Simulation summary

Al3P2As [P3m1]
functional: DFT-LDA
calculated density: 2.884 g/cm^3
mean nearest-neighbour distance: 2.370 Å
unit cell dimension a: 3.896 Å
unit-cell parameter c: 9.545 Å
mean bond length between the Al site and its 4 nearest neighbours: 2.386 Å

In2PAs [Pmm2], +1.5% biaxial strain in the (001) plane
functional: PET-OMAD-S (machine-learned potential)
volume per atom: 27.1 Å³/atom

hexagonal ordered Ge0.75Si0.25 [P-6m2], +2% axial strain in the [0001] direction
functional: GFN1-xTB (tight binding)
elastic strain energy: 3.333 meV atom⁻¹
uniaxial stress (+ tensile, − compressive): 2.234 GPa

monoclinic Cu4O2SeS [P2]
functional: DFT (PBEsol)
shortest S–neighbor distance in the first coordination shell: 2.269 Å
largest S–ligand distance in the first coordination shell: 2.276 Å

trigonal InY3Al2N6 [P3m1]
functional: DFT (PBE)
theoretical energy gap: 1.39 eV

InGa2ScN4 [P-42m], +1% uniaxial strain along [100]
functional: MACE-MPA-0 (machine-learned potential)
elastic strain energy: 0.367 meV atom⁻¹
uniaxial stress (+ tensile, − compressive): 0.890 GPa

tetragonal ordered Ba0.5Sr0.5PbO3 [P4/mmm]
functional: DFT (PBEsol)
volume per atom: 15.8 Å³/atom

trigonal ordered Cd0.5Hg0.5S0.5Se0.5 [P3m1], +1.5% axial strain in the [11-20] direction
functional: DFT (PBE)
volume per atom: 28.5 Å³/atom

cubic Sr2HfPbO6 [Fm-3m]
functional: DFT (PBE)
electron effective mass: 0.31 m_0

tetragonal BaLiTeF [P4/nmm]
functional: DFT (PBE)
volume per atom: 25.3 Å³/atom

cubic LuYOsZn [F-43m]
functional: PET-MAD-S 1.6 (machine-learned potential)
minimum optical phonon frequency ω_min at the Γ point (imaginary modes negative): 97.04 cm^-1

MgSnCd2Se4 [C2/m], at 12 GPa
functional: DFT (PBE)
volume per atom: 20.7 Å³/atom